Simulation summary

When monoclinic Zr2TaSe5Te in Cm is calculated with rev-vdW-DF2, the DOS within ~0.2 eV of E_F is 0.394 states/eV per atom.
When the (11-20) surface of hexagonal ordered Sc2In0.5Al0.5 in P-6m2 (9.8 Å slab) is calculated with LDA, the DOS within ~0.2 eV of E_F is 1.313 states/eV per atom.
When orthorhombic Ti3Ru in Immm is calculated with rMS-RPBEl, the DOS within ~0.2 eV of E_F is 1.051 states/eV per atom and the avg. Fermi velocity v_F is 2.668 10⁵ m/s.
When the (110) surface of tetragonal La5PtZn4 in P4/mmm (5.2 Å slab) is calculated with r²SCAN, the DOS within ~0.2 eV of E_F is 1.183 states/eV per atom.
When the (110) surface of cubic MnNiSn in F-43m (8.2 Å slab) is calculated with PBEsol, the DOS within ~0.2 eV of E_F is 0.664 states/eV per atom and the max. atomic spin moment m_s is 3.698 μB.
We ran PBEsol on the (100) surface of monoclinic Sr3Cu2Ga7 in C2/m (9.1 Å slab) and found that its DOS within ~0.2 eV of E_F is 0.454 states/eV per atom.
We ran PBEsol on the (110) surface of tetragonal NiAl5 in P4/mmm (5.9 Å slab) (remark: doubtful) and found that its DOS within ~0.2 eV of E_F is 0.485 states/eV per atom.
When the (100) surface of CuAl2-type dichromium boride (5.1 Å slab) is calculated with PBEsol, the DOS within ~0.2 eV of E_F is 0.810 states/eV per atom, the near-E_F spin polarization is 27.45 % and the max. atomic spin moment m_s is 1.459 μB.
When the (10-10) surface of trigonal NbTi2C3 in P-3m1 (10.7 Å slab) is calculated with LDA, the DOS within ~0.2 eV of E_F is 0.310 states/eV per atom.
We ran r2SCAN+rVV10 on the (100) surface of tetragonal ScRh2Si2 in I4/mmm (3.9 Å slab) and found that its DOS within ~0.2 eV of E_F is 0.685 states/eV per atom.
When tetragonal Cr3Al4 in I4/mmm is calculated with HSEsol, the DOS within ~0.2 eV of E_F is 0.255 states/eV per atom, the near-E_F spin polarization is -23.12 % and the max. atomic spin moment m_s is 2.382 μB.
We ran mBEEF on hcp Au in P63/mmc and found that its DOS within ~0.2 eV of E_F is 0.295 states/eV per atom and its avg. Fermi velocity v_F is 12.87 10⁵ m/s.
We ran HSE06 on the (100) surface of tetragonal SrNbO3 in I4/mcm (11.3 Å slab) and found that its DOS within ~0.2 eV of E_F is 0.279 states/eV per atom.
We ran MS-B86bl on the (11-20) surface of hexagonal ordered InP0.5As0.5 in P-6m2 (7.7 Å slab) (remark: doubtful) and found that its DOS within ~0.2 eV of E_F is 0.401 states/eV per atom.
When the (010) surface of orthorhombic ScZrGa4 in Imm2 (13.1 Å slab) is calculated with r2SCAN+SOC, the DOS within ~0.2 eV of E_F is 0.505 states/eV per atom.
We ran HSE06 on the (100) surface of orthorhombic Y2GaSi2 in Immm (6.0 Å slab) and found that its DOS within ~0.2 eV of E_F is 0.547 states/eV per atom.
When the (010) surface of Fe4Co3PtNi2 in Amm2 (7.2 Å film) is calculated with PBEsol, the DOS within ~0.2 eV of E_F is 1.101 states/eV per atom, the near-E_F spin polarization is -61.19 % and the max. atomic spin moment m_s is 2.976 μB.
When the (101) surface of tetragonal Zr4NiAg in P4/mcc (8.2 Å slab) is calculated with PBEsol, the DOS within ~0.2 eV of E_F is 1.270 states/eV per atom.
We ran PBEsol on Ti3GeC in Cmcm and found that its DOS within ~0.2 eV of E_F is 0.609 states/eV per atom, its isotropic shear modulus μ (Hill approximation) is 106.3 GPa, its Hill-averaged Young's modulus is 263.6 GPa, its ν_H is 0.240, its isotropic aggregate V_P is 7.448 km s⁻¹ and its S-wave velocity of the polycrystalline material is 4.358 km s⁻¹.
We ran r²SCAN on the (100) surface of Fe3Ni4Ga in I4/mmm (5.3 Å film) and found that its DOS within ~0.2 eV of E_F is 0.747 states/eV per atom, its near-E_F spin polarization is -60.82 % and its max. atomic spin moment m_s is 3.245 μB.
We ran r²SCAN on the (100) surface of tetragonal ScZrSi in P4/nmm (8.0 Å slab) and found that its DOS within ~0.2 eV of E_F is 0.947 states/eV per atom.
We ran r²SCAN on the (001) surface of cubic V4AgTe8 in F-43m (16.3 Å slab) and found that its DOS within ~0.2 eV of E_F is 0.444 states/eV per atom, its near-E_F spin polarization is 13.57 % and its max. atomic spin moment m_s is 2.029 μB.
We ran MS1 on the (100) surface of tetragonal Ti5IrGa2 in I4/mmm (4.5 Å slab) and found that its DOS within ~0.2 eV of E_F is 1.191 states/eV per atom.
When a (110) film of TaNiGa (~12 Å thick, outermost Ga replaced by In) is calculated with r²SCAN, the DOS within ~0.2 eV of E_F is 0.582 states/eV per atom.
When cubic PtCu2Al in F-43m is calculated with r2SCAN+SOC, the DOS within ~0.2 eV of E_F is 0.309 states/eV per atom and the avg. Fermi velocity v_F is 10.14 10⁵ m/s.
When the (001) surface of monoclinic ZnInGa in C2/m (6.0 Å slab) is calculated with r²SCAN (remark: doubtful), the DOS within ~0.2 eV of E_F is 0.372 states/eV per atom.
When the (11-20) surface of rhombohedral CoPt2Cu in R3m (4.0 Å slab) is calculated with HSE06 (remark: doubtful), the DOS within ~0.2 eV of E_F is 0.217 states/eV per atom and the near-E_F spin polarization is 4.08 %.
We ran LDA on AgZn4 in Immm and found that its DOS within ~0.2 eV of E_F is 0.244 states/eV per atom.
When the (110) surface of TaAuAg in P4/nmm (6.0 Å film) is calculated with r2SCAN+SOC, the DOS within ~0.2 eV of E_F is 0.503 states/eV per atom.
We ran r²SCAN on the (111) surface of Mg3Ga in Pm-3m (5.0 Å film) (remark: doubtful) and found that its DOS within ~0.2 eV of E_F is 0.377 states/eV per atom.
We ran GAM on the (010) surface of orthorhombic copper germanium telluride (Cu2GeTe3) in Imm2 (12.6 Å slab) and found that its DOS within ~0.2 eV of E_F is 0.160 states/eV per atom.
When tetragonal TaMo2 in P4/mmm is calculated with HSE06, the DOS within ~0.2 eV of E_F is 0.378 states/eV per atom.